Computed values

slab model of the monoclinic Hf0.5Zr0.5O2 (-111) surface (P21/c, free-standing, 6 cation layers), Hf and Zr in alternate planes, with 2 H2O taken up on each face, doped with 1 Si for Hf per 44 Å² cell, dopants in the outermost cation layer at the face with the higher vacuum level before doping
functional: LDA on r2SCAN+rVV10 geometries
remark: the same calculation in r2SCAN+rVV10 missed its lab check; includes a lasting rearrangement of the host
energy change on moving Si from the middle of the film to this site (negative if favorable): -1.571 eV per Si